Computed values

Formula	Space group	Case	Functional	Remark	Result
Ba2CuO3	#71	tantalum substituting for copper (TaCu), substituted fraction x = 1/5	DFT (PBEsol)	-	density of states within about 0.4 eV of the Fermi level 0.164 states/eV per atom
HfPtPd2	#123	neutral hafnium-on-platinum antisite (HfPt), 32-atom supercell	optPBE-vdW	doubtful: the average over energy may be far from the value at the Fermi level itself, and can even change the other way	density of states within about 0.4 eV of the Fermi level 0.354 states/eV per atom
Ga3Al3N4As2	#156	-	DFT (r2SCAN)	-	density of states within about 0.4 eV of the Fermi level 0.091 states/eV per atom
Sr2CaAg2Al7	#12	cadmium substituting for aluminum (CdAl) (6-fold site), substituted fraction x = 1/21	DFT (PBEsol)	-	density of states within about 0.4 eV of the Fermi level 0.416 states/eV per atom
Sc2SbO2	#139	-	DFT (r2SCAN)	-	density of states within about 0.4 eV of the Fermi level 0.119 states/eV per atom
YScPt4Al2	#187	-	DFT (r2SCAN)	-	density of states within about 0.4 eV of the Fermi level 0.477 states/eV per atom
Zr6Co6LiNi2	#71	-	SOGGA	-	density of states within about 0.4 eV of the Fermi level 1.026 states/eV per atom
TaTi2SiC4	#156	-	DFT (r2SCAN)	-	density of states within about 0.4 eV of the Fermi level 0.229 states/eV per atom
Ti6GeSi2	#157	manganese substituting for titanium (MnTi) (11-fold site), substituted fraction x = 1/18	DFT (r2SCAN)	-	density of states within about 0.4 eV of the Fermi level 0.644 states/eV per atom; spin polarisation near the Fermi level 10.14 %; net spin moment of the cell 1.843 μB; largest spin moment on one atom 3.606 μB
SrIn4Ga3	#123	-	hybrid DFT (HSE06)	-	density of states within about 0.4 eV of the Fermi level 0.291 states/eV per atom
Pd2Ge	P31m	Mn substituting for Ge (site 1 of 2), 1 in 9	DFT (PBEsol)	-	density of states within about 0.4 eV of the Fermi level 0.350 states/eV per atom; spin polarisation near the Fermi level 12.95 %; net spin moment of the cell 4.61 μB; largest spin moment on one atom 3.873 μB
D019 Ti3In	#194	tin substituting for titanium (SnTi), substituted fraction x = 1/18	DFT (r2SCAN)	-	density of states within about 0.4 eV of the Fermi level 1.098 states/eV per atom
Hf3Ta4C7	#2	scandium substituting for hafnium (ScHf) (site 2 of 2), substituted fraction x = 1/6	DFT (r2SCAN)	-	density of states within about 0.4 eV of the Fermi level 0.249 states/eV per atom
SrPdZnGe2	#119	-	DFT (PBEsol)	-	density of states within about 0.4 eV of the Fermi level 0.334 states/eV per atom
MgYAl4	P-3m1	-	HISS+SOC	-	density of states within about 0.4 eV of the Fermi level 0.372 states/eV per atom
LaSc2Zn	#123	-	DFT (LDA)	-	density of states within about 0.4 eV of the Fermi level 1.241 states/eV per atom